second transition state in the aqueous cleavage of the Si-C bond of Si(OH)3-CH2SiH3 (a cluster model of SiC or SiCO) by HF, 6 further explicit waters, etchant at 1 mol/L, dissociative path; at this point: Si-C breaks and 2 H transfers | ωB97M-V/SMD//B3LYP-D4 | Wiberg bond index of the Si–C bond to the leaving group 0.27 | IAO partial charge of the central Si 1.93 e | charge of the departing C atom in the intrinsic atomic orbital basis -0.98 e
intermediate in the aqueous oxidation of the Si-C bond of Si(OH)2F-CH2SiH3 (a cluster model of SiC or SiCO) by HO2⁻, 3 further explicit waters, etchant at 1 mol/L, multistep oxidation; at this point: adduct | ωB97M-V/SMD//B3LYP-D4 | Wiberg bond index of the Si–C bond to the leaving group 0.72 | IAO partial charge of the central Si 1.81 e | charge of the departing C atom in the intrinsic atomic orbital basis -1.12 e